Simulation summary

## Mg_4 on hydroxylated monoclinic HfO2(-111) (2.3 terminal, 2.3 bridging OH per nm²), lowest-energy structure found, unreacted with the surface
r²SCAN+rVV10 results
remark: this method missed its lab check
Eb/n relative to isolated adatoms (positive = attractive): 0.39 eV
ΔE for detaching one adatom to infinite separation on the surface: 0.60 eV
E_f/atom, referenced to the bulk metal: 0.58 eV
Eb = (E_slab + n E_atom − E_cluster/slab)/n: 1.24 eV
binding energy relative to separate adsorbed clusters of 2 and 2 atoms (positive if bound): 0.15 eV

## 3-atom Zn cluster adsorbed on H-passivated Si(100)-2×1, one H bonded to every dimer atom, lowest-energy structure found, unreacted with the surface
PBEsol results
remark: the same calculation in r2SCAN+rVV10 missed its lab check
Eb/n relative to isolated adatoms (positive = attractive): 0.19 eV
ΔE for detaching one adatom to infinite separation on the surface: 0.34 eV
E_f/atom, referenced to the bulk metal: 1.02 eV
Eb = (E_slab + n E_atom − E_cluster/slab)/n: 0.56 eV

## 4-atom Mn cluster on α-cristobalite SiO2(101) at 4.9 F nm⁻², lowest-energy structure found, unreacted with the surface
rev-vdW-DF2 results
remark: the same calculation in r2SCAN+rVV10 missed its lab check; rests on an intact structure that is metastable against reacting with the surface; the flat form isn't level
Eb/n relative to isolated adatoms (positive = attractive): 1.05 eV
ΔE for detaching one adatom to infinite separation on the surface: 1.46 eV
Eb = (E_slab + n E_atom − E_cluster/slab)/n: 1.18 eV
binding energy relative to separate adsorbed clusters of 2 and 2 atoms (positive if bound): 2.17 eV